Simulation summary

With DFT-HSE06, we obtain for a neutral iridium vacancy in V$_{2}$Ru$_{5}$Ir [Amm2] (32-atom cell) an electronic DOS in a window of about ±0.4 eV centered on the Fermi energy of 0.813 states/eV per atom.

Calculations on the (11$\bar{2}$0) ULa$_{2}$O$_{6}$ surface [P$\bar{3}$m1] (3.9 Å film) with r2SCAN+rVV10 yield a VBM depth below vacuum of 5.4 eV.

With MS-B86bl, we obtain for niobium-site iridium in CrB-type niobium monoboride (1 in 14) (remark: doubtful: it includes the strain energy of another functional's geometry) a substitutional energy of 1.9 eV.

With vdW-DF-C09, we obtain for the (001) surface of Co2PtNi8 [C2/m] (10.7 Å film) a calculated band gap E$_{g}$ of 0.0 eV.